| compound | symmetry | theory | ρ [g/cm³] | mean NN distance [Å] | lattice parameter along the a axis [Å] | unit-cell parameter b [Å] | unit-cell edge length c [Å] | ∠(a, c) of the conventional cell [deg] |
|---|---|---|---|---|---|---|---|---|
| Ba<sub>4</sub>Zn<sub>2</sub>AsPBi<sub>2</sub> | Cm, no. 8 | PBE | 5.831 | 2.937 | 15.61 | 6.888 | 7.132 | 116.6 |